V_O–H complex near the o-Hf0.5Zr0.5O2(100)/a-SiO2 interface, 5.9 Å from interface 1, on the orthorhombic Hf0.5Zr0.5O2 side / HSE (remark: one site in one model; a metastable level; the passivant doesn't stay bonded at the defect; its depth differs with its charge; this method missed its lab check) / ε(+2/+1) − E_VBM (orthorhombic Hf0.5Zr0.5O2) 1.24 eV
an O vacancy with added 2 H near the interface of orthorhombic Hf0.5Zr0.5O2(100) on amorphous Al2O3, 0.7 Å into the amorphous Al2O3 from interface 1 / TASK (remark: one site in one model; the passivant doesn't stay bonded at the defect; the same calculation in HSE06 missed its lab check) / ε(+4/+2) − E_VBM (orthorhombic Hf0.5Zr0.5O2) 1.97 eV